DFT results

[r²SCAN] interstitial H near the interface of SiO2 on relaxed Si0.25Ge0.75(001), depth of 5.7 Å in amorphous SiO₂ from interface 2, 1 O neighbor(s) in charge state +1, 1 Si neighbor(s) in charge state -1 (remark: one site in one model; one charge is only metastable; the same calculation in HSE06 missed its lab check): transition level above valence band of Si0.25Ge0.75 (+1/0) = 0.49 eV